Calculated properties

monoclinic Hg2Cd4SeSTe4 in C2, #5 | rSCAN | CBM effective mass: 0.05 m0
stishovite (SiO2), (110) facet, slab thickness = 6.0 Å | HSE06@PBE | ionization energy: 9.5 eV [measured: SiO2 (amorphous): ionisation energy = 9.4 eV]
BiMnSbTe4, two-dimensional crystal | PBEsol | maximum site-projected spin moment: 4.130 μB
tetragonal ZrHfO4 in P-4m2, #115 | SevenNet-0 (machine-learned potential) | cell volume per atom: 11 A^3/atom
pyrite-type HAlO2(001), slab thickness = 4.8 Å | PBE | theoretical VBM–CBM gap: 4.3 eV
RuCoAl4 in R-3m, Ge substituting for Al (4-fold site), 6.25% Ge | WC | near-Fermi-level density of states (DOS, window half-width ≈ 0.4 eV): 0.528 states/eV per atom
alpha-NaN3(100), slab thickness = 14.8 Å | HSE06@PBE | ionization energy: 6.3 eV
Mg2Cd2Se3Te in P3m1, (11-20) surface, 6.6 Å film | PBE | ionization energy: 5.8 eV